DFT results

We ran DFT-r2SCAN on TlVO₂(SO₄)·3H₂O (space group P2₁, monoclinic) and found that its mean atomic volume is 10.8 Å³ per atom.

We ran DFT-r2SCAN on Na6CrP4 (space group P63mc) and found that its energy above the convex hull is 49 meV per atom, its E_coh is 2.59 eV/atom and its density is 2.12 g/cc.

We ran r2SCAN+rVV10 on SnNbI₆ (space group C2/m, monoclinic) and found that its b-axis hole effective mass is 7.9 m_e, its hole effective mass along [101̄] is 9.4 m_e and its hole effective mass along a direction 4° from [101] is 15 m_e.

We ran DFT-r2SCAN on Y6Au5Sn (space group Cmmm) and found that its hyperbolic bandwidth is 0.00 eV and its mean imaginary part of the interband dielectric function from 800 to 2500 nm is 32.

When TiGe₂F₈ (space group C2/m, monoclinic) is calculated with r2SCAN+U+rVV10 (remark: elastically unstable), the elastic tensor component C11 is 55.9 GPa, the elastic tensor component C12 is 2.8 GPa, the elastic tensor component C13 is 16.3 GPa, the elastic tensor component C22 is 127 GPa, the elastic tensor component C23 is 14.1 GPa and the elastic tensor component C33 is 32.5 GPa.

When LaMg3Sn2 (space group C2/m) is calculated with DFT-r2SCAN, the elastic tensor component C46 is 13.8 GPa.

We ran r2SCAN+rVV10 on Y₂BiSb (space group I4₁/amd, tetragonal) and found that its product of resistivity and electron mean free path along the least favourable axis is 82.0 ×10⁻¹⁶ Ω m².

When Sr₂LaAg₃ (space group Cmmm, orthorhombic) is calculated with DFT-r2SCAN, the reflection dip wavelength λ_dip is 530 nm and the dip reflectance is 38 %.

When Ba₅Ag₂AuO (space group Cmc2₁, orthorhombic) is calculated with DFT-r2SCAN, the formation energy per atom is -0.87 eV/atom.

When Na₂CoGeO₄ (space group Pmn2₁, orthorhombic) is calculated with r2SCAN+U, the largest on-site spin moment (sphere-integrated) is 2.49 Bohr magnetons and the ΔE (lowest non-altermagnetic order minus lowest altermagnetic order) is -1.4 meV per magnetic atom. Experiment gives Na2CoGeO4 (phase not stated) an ordered moment of 3 μB (for Co, 1.2 K).

When Sc₃Ti₂TaN₆ (space group C2/m, monoclinic) is calculated with DFT-r2SCAN, the plasma energy ħω_p is 5.54 eV, the Fermi velocity vF (rms) is 5.97 ×10⁵ m/s, the product of resistivity and mean free path is 10.2 ×10⁻¹⁶ Ω m², the lowest plasma frequency ωp is 5.19 eV, the maximum Drude plasma frequency is 5.74 eV and the ρ × λ (best axis) is 9.60 ×10⁻¹⁶ Ω m².

We ran DFT-r2SCAN on MnNi12Zn3 (space group P4/mmm) and found that its mean Mn Bader volume is 10.0 Å³, its mean Ni Bader volume is 11.3 Å³ and its mean Zn Bader volume is 10.4 Å³.

We ran r2SCAN+rVV10 on Bi3Sb2Te2 (space group C2/m) and found that its number of electrons in occupied 6s states per Bi atom is 1.9, its normalized first moment of the occupied Bi 6s projected density of states about EF is -11.38 eV, its number of electrons in occupied 6p states per Bi atom is 2.8, its number of electrons in occupied 5s states per Sb atom is 1.7, its normalized first moment of the occupied Sb 5s projected density of states about EF is -9.54 eV and its number of electrons in occupied 5p states per Sb atom is 3.3.

When Au₃GeSb (space group C2/m, monoclinic) is calculated with DFT-r2SCAN, the ratio of absorption cross-section to particle volume for a small sphere suspended in water at wavelengths of 400 to 700 nm is 14 μm²/μm³ and the ratio of absorption cross-section to particle volume for a small sphere suspended in water at wavelengths of 700 to 1350 nm is 3.9 μm²/μm³.

When La₂Pd₄Zn₃ (space group Cmce, orthorhombic) is calculated with DFT-r2SCAN, the ε′(633 nm) is -1.5 and the absorptive part ε2 of the complex permittivity for 633 nm light is 17.

We ran DFT-r2SCAN on ordered Mg₁.₅Zn₃.₅Au (space group R3̄m, rhombohedral) and found that its 450 nm reflectance is 74 %, its 550 nm reflectance is 76 %, its 633 nm reflectance is 74 % and its 650 nm reflectance is 75 %.